Calculated properties

crystal	system	theory	remark	result
abstraction reaction Al(CH3)2Cl + Cl → Al(CH2)(CH3)Cl + HCl in the gas phase	-	transition-state theory with Eckart tunneling on ωB97M-V//ωB97X-D3(BJ)	in ωB97M-V at 300 °C it's limited by collisions, so only an upper bound; overstated, as the saddle lies below the reactants; the pair may be trapped as a complex	log10 k at 100 °C (high-pressure limit, k in cm³ molecule⁻¹ s⁻¹) -9.4; log10 k at 200 °C (high-pressure limit, k in cm³ molecule⁻¹ s⁻¹) -9.4; log10 k at 300 °C (high-pressure limit, k in cm³ molecule⁻¹ s⁻¹) -9.6; log10 k at 400 °C (high-pressure limit, k in cm³ molecule⁻¹ s⁻¹) -9.7
gas-phase reaction MoOCl4 + Si(OH)(OSiH3)3 → MoO(OSi(OSiH3)3)Cl3 + HCl	second reactant: a molecular model of a lone silanol; surface modeled: silica	transition-state theory with Eckart tunneling on PW6B95-D3(BJ)//ωB97X-D3(BJ)	not checked against measurements	log10 k at 100 °C (high-pressure limit, k in cm³ molecule⁻¹ s⁻¹) -17.3; log10 k at 200 °C (high-pressure limit, k in cm³ molecule⁻¹ s⁻¹) -17.2; log10 k at 300 °C (high-pressure limit, k in cm³ molecule⁻¹ s⁻¹) -17.1; log10 k at 400 °C (high-pressure limit, k in cm³ molecule⁻¹ s⁻¹) -17.0
gas-phase reaction Ru(tmm)(CO)2 + Si(NH2)(OSiH3)3 → RuH(NHSi(OSiH3)3)(tmm)(CO)2	second reactant: a molecular model of an amino group on oxide; surface modeled: silicon oxynitride; tmm: trimethylenemethane	transition-state theory with Eckart tunneling on PBE0-D3(BJ)//ωB97X-D3(BJ)	not checked against measurements; in ωB97M-V at 300 °C it's limited by the product's own Gibbs energy, so only an upper bound; the pair has a much lower bound form, so the molecule may stay on the site instead; a species has a lower, rearranged form; needs a change of spin, so may be far slower; a species is a high-lying triplet, not what would really form	common logarithm of the limiting high-pressure second-order rate constant in cm³/(molecule·s) at 100 °C via the singlet pathway -35.9; common logarithm of the limiting high-pressure second-order rate constant in cm³/(molecule·s) at 200 °C via the singlet pathway -31.7; common logarithm of the limiting high-pressure second-order rate constant in cm³/(molecule·s) at 300 °C via the singlet pathway -28.8; common logarithm of the limiting high-pressure second-order rate constant in cm³/(molecule·s) at 400 °C via the singlet pathway -26.8
ligand-exchange pathway from SiCl4 + AlH3 to SiHCl3 + AlH2Cl in the gas phase	-	transition-state theory with Eckart tunneling on PBE0-D3(BJ)//ωB97X-D3(BJ)	not checked against measurements	log10 k at 100 °C (high-pressure limit, k in cm³ molecule⁻¹ s⁻¹) -13.3; log10 k at 200 °C (high-pressure limit, k in cm³ molecule⁻¹ s⁻¹) -13.3; log10 k at 300 °C (high-pressure limit, k in cm³ molecule⁻¹ s⁻¹) -13.3; log10 k at 400 °C (high-pressure limit, k in cm³ molecule⁻¹ s⁻¹) -13.2
gas-phase reaction WCl5 + SiF(OH)(OSiH3)2 → W(OSiF(OSiH3)2)Cl4 + HCl	second reactant: a molecular model of a silanol beside a fluoride; surface modeled: silica	transition-state theory with Eckart tunneling on PW6B95-D3(BJ)//ωB97X-D3(BJ)	not checked against measurements; overstated, as the saddle lies below the reactants; strong spin-orbit coupling is left out	log10 k at 100 °C (high-pressure limit, k in cm³ molecule⁻¹ s⁻¹) -15.7; log10 k at 200 °C (high-pressure limit, k in cm³ molecule⁻¹ s⁻¹) -15.9; log10 k at 300 °C (high-pressure limit, k in cm³ molecule⁻¹ s⁻¹) -16.1; log10 k at 400 °C (high-pressure limit, k in cm³ molecule⁻¹ s⁻¹) -16.1
formation of W(NH2NH)(OH)Cl4 from WOCl4 and N2H4 via gas-phase addition	-	transition-state theory with Eckart tunneling on PBE0-D3(BJ)//ωB97X-D3(BJ)	not checked against measurements; may be far slower at low pressure	log10 k at 100 °C (high-pressure limit, k in cm³ molecule⁻¹ s⁻¹) -19.5; log10 k at 200 °C (high-pressure limit, k in cm³ molecule⁻¹ s⁻¹) -18.7; log10 k at 300 °C (high-pressure limit, k in cm³ molecule⁻¹ s⁻¹) -18.1; log10 k at 400 °C (high-pressure limit, k in cm³ molecule⁻¹ s⁻¹) -17.6
the gas-phase silylation Mo(CH2CHCH2)Cp(CO)2 + Si2H6 → Mo(SiH3)Cp(CO)2 + SiH3CH2CHCH2	-	transition-state theory with Eckart tunneling on PW6B95-D3(BJ)//ωB97X-D3(BJ)	not checked against measurements	log10 k at 100 °C (high-pressure limit, k in cm³ molecule⁻¹ s⁻¹) -40.4; log10 k at 200 °C (high-pressure limit, k in cm³ molecule⁻¹ s⁻¹) -35.1; log10 k at 300 °C (high-pressure limit, k in cm³ molecule⁻¹ s⁻¹) -31.7; log10 k at 400 °C (high-pressure limit, k in cm³ molecule⁻¹ s⁻¹) -29.2
CoCl2 + HCl → CoHCl3 (gas phase, oxidative addition)	-	transition-state theory with Eckart tunneling on PBE0-D3(BJ)//ωB97X-D3(BJ)	the same calculation in ωB97M-V missed its lab check on rates; in ωB97M-V at 300 °C it's limited by the product's own Gibbs energy, so only an upper bound; spin-contaminated; a species has a lower, rearranged form; needs a change of spin, so may be far slower; may be far slower at low pressure; a path in another spin may be far faster	log10 k∞ (cm³ molec⁻¹ s⁻¹, doublet PES, T = 100 °C) -40.5; log10 k∞ (cm³ molec⁻¹ s⁻¹, doublet PES, T = 200 °C) -34.5; log10 k∞ (cm³ molec⁻¹ s⁻¹, doublet PES, T = 300 °C) -30.5; log10 k∞ (cm³ molec⁻¹ s⁻¹, doublet PES, T = 400 °C) -27.7
gas-phase oxidative addition Ir(MeCp) + H2O → IrH(MeCp)(OH)	-	transition-state theory with Eckart tunneling on PBE0-D3(BJ)//ωB97X-D3(BJ)	the same calculation in ωB97M-V missed its lab check on rates; needs a change of spin, so may be far slower; overstated, as the saddle lies below the reactants; may be far slower at low pressure; strong spin-orbit coupling is left out	common logarithm of the limiting high-pressure second-order rate constant in cm³/(molecule·s) at 100 °C via the singlet pathway -9.3; common logarithm of the limiting high-pressure second-order rate constant in cm³/(molecule·s) at 200 °C via the singlet pathway -9.2; common logarithm of the limiting high-pressure second-order rate constant in cm³/(molecule·s) at 300 °C via the singlet pathway -9.4; common logarithm of the limiting high-pressure second-order rate constant in cm³/(molecule·s) at 400 °C via the singlet pathway -9.8
gas-phase oxidative addition CuCp + Si2H6 → Cu(SiH3)2Cp	-	transition-state theory with Eckart tunneling on ωB97M-V//ωB97X-D3(BJ)	this method missed its lab check on rates; in ωB97M-V at 300 °C it's limited by collisions, so only an upper bound; overstated, as the saddle lies below the reactants; may be far slower at low pressure	log10 k at 100 °C (high-pressure limit, k in cm³ molecule⁻¹ s⁻¹) -9.5; log10 k at 200 °C (high-pressure limit, k in cm³ molecule⁻¹ s⁻¹) -9.4; log10 k at 300 °C (high-pressure limit, k in cm³ molecule⁻¹ s⁻¹) -9.4; log10 k at 400 °C (high-pressure limit, k in cm³ molecule⁻¹ s⁻¹) -9.4
gas-phase formation of Al(C2H5)2I and C2H6 from Al(C2H5)3 and HI by protonolysis	-	transition-state theory with Eckart tunneling on PBE0-D3(BJ)//ωB97X-D3(BJ)	the same calculation in ωB97M-V missed its lab check on rates; overstated, as the saddle lies below the reactants	log10 k at 100 °C (high-pressure limit, k in cm³ molecule⁻¹ s⁻¹) -11.3; log10 k at 200 °C (high-pressure limit, k in cm³ molecule⁻¹ s⁻¹) -11.7; log10 k at 300 °C (high-pressure limit, k in cm³ molecule⁻¹ s⁻¹) -12.0; log10 k at 400 °C (high-pressure limit, k in cm³ molecule⁻¹ s⁻¹) -12.2
gas-phase reaction WCl5 + B(OH)(OSiH3)2 → W(OB(OSiH3)2)Cl4 + HCl	second reactant: a molecular model of boron's hydroxyl; surface modeled: silica	transition-state theory with Eckart tunneling on r2SCAN-D4//ωB97X-D3(BJ)	not checked against measurements; strong spin-orbit coupling is left out	log10 k at 100 °C (high-pressure limit, k in cm³ molecule⁻¹ s⁻¹) -16.6; log10 k at 200 °C (high-pressure limit, k in cm³ molecule⁻¹ s⁻¹) -16.4; log10 k at 300 °C (high-pressure limit, k in cm³ molecule⁻¹ s⁻¹) -16.2; log10 k at 400 °C (high-pressure limit, k in cm³ molecule⁻¹ s⁻¹) -16.1